1. Ga₂O₃ in the amorphous state, reaction Ga-O + H2S → Ga-SH + H-O of one molecule with one Ga-O bond, one bond selected for low TS and product energies, r = 1.79 Å, CN(attacked Ga) = 4 O, CN(leaving O) = 2 Ga, angle at the leaving atom 103°: r2SCAN+rVV10 (remark: a learned potential made the glass) zero-point correction ΔE_ZPE for the intact molecule adjacent to the bond before reaction (vs. isolated molecule and pristine glass) 0.07 eV
2. H/Ge(100)-(2×1) with H-Ge-Ge-H dimers, etch step (*Ge)2(*GeH)Ge• + CH3Cl(g) → (*Ge)2(*GeH)GeCl + CH3(g) (the dangling bond taking Cl from CH3Cl), in-plane cell area of 1.28 nm²: transition-state theory on HSE06-D3(BJ)//r2SCAN+rVV10 (remark: this method missed its lab check on barriers; semilocal DFT tends to lower or remove radicals' barriers) log₁₀ of the barrier-crossing rate (s⁻¹ per free site) from the gas phase at 25 °C and 1 Torr -2.2, log₁₀ of the barrier-crossing rate (s⁻¹ per free site) from the gas phase at 250 °C and 1 Torr 0.3, log₁₀ of the barrier-crossing rate (s⁻¹ per free site) from the gas phase at 600 °C and 1 Torr 2.0, log10 of the rate constant in s⁻¹ for reaction from the adsorbed state at 25 °C 3.0, log10 of the rate constant in s⁻¹ for reaction from the adsorbed state at 250 °C 7.2, log10 of the rate constant in s⁻¹ for reaction from the adsorbed state at 600 °C 9.5
3. α-cristobalite SiO₂(101) with 4.9 Q³ silanols/nm², N atom (in a molecule with no bond to the surface; bonded to H, N and C; accepting an H bond from O) of intact adsorbed tBuNHNH2, surface coverage 0.61 nm⁻²: r2SCAN on r2SCAN+rVV10 geometries Bader charge on N in the ground state -0.76 e, Bader charge of N with the core hole (hole charge included) -0.85 e, increase in the adsorbate's Bader electron population with the core hole (an overestimate of the charge transfer) 0.11
4. Be+Hf co-substituted rocksalt AlN (cation-site fractions: 25% Be, 25% Hf), fully relaxed Al₂₄Be₁₂Hf₁₂N₄₈ supercell, one special quasi-random structure: r2SCAN+rVV10 effective coordination number (ECN) of N 4.2, mean bond distance of N to its bonded neighbours 1.959 Å